Calculated properties

RhPt<sub>4</sub> (R-3m), Pd<sub>Pt</sub> center (next to 12 Pt), 1 in 28
functional: r2SCAN+D3(BJ)-ATM
energy of substitution: -0.13 eV

CaTi2O4 (Cmcm), Ag substituting for Ca, 1 in 6
functional: DFT-HSE06
energy of substitution: 4.49 eV

tetragonal Cs3MnH5 (I4/mcm), Ba atom occupying a Cs lattice site (8-fold site), 1 out of 12
functional: DFT (LDA)
remark: doubtful: it includes the strain energy of another functional's geometry
energy of substitution: -0.79 eV

NbRu<sub>3</sub>Si<sub>2</sub> (P4/mmm), Mo<sub>Nb</sub> center, 1 in 4
functional: DFT-PBEsol
energy of substitution: 0.43 eV

6R-tantalum(IV) selenide, Cl<sub>Se</sub> center (site 2 of 4), 1 in 16
functional: r2SCAN+D3(BJ)
energy of substitution: -0.85 eV

GaAlAs2 (P-3m1), Si substituting for Ga, 1 in 9
functional: r2SCAN+SOC
remark: doubtful: it includes the strain energy of another functional's geometry
energy of substitution: 0.57 eV

HfNi<sub>2</sub>Cu (I4/mmm), Zr<sub>Hf</sub> center, 1 in 8
functional: DFT-PBEsol
energy of substitution: 0.16 eV

A15 Mo3Si (Pm-3n), Re substituting for Si, 1 in 8
functional: rev-vdW-DF2
remark: doubtful: it includes the strain energy of another functional's geometry
energy of substitution: 1.87 eV

Ti<sub>3</sub>Mo<sub>3</sub>Ru<sub>7</sub> (R3m), W<sub>Mo</sub> center (next to 4 Mo and 12 Ru), 1 in 12
functional: DFT-PBEsol
energy of substitution: 0.11 eV

Ti<sub>2</sub>SbS (R3m), As<sub>Sb</sub> center, 1 in 16
functional: PET-OMat-S (machine-learned potential)
energy of substitution: -0.52 eV

Zr<sub>3</sub>Ni<sub>4</sub>Si<sub>4</sub> (Immm), Hf<sub>Zr</sub> center (12-fold site), 1 in 9
functional: DFT-PBEsol
energy of substitution: 0.09 eV

K2PbO3 (Cmc21), P substituting for O (next to 2 Pb), 1 in 18
functional: DFT-HSE06
energy of substitution: 3.91 eV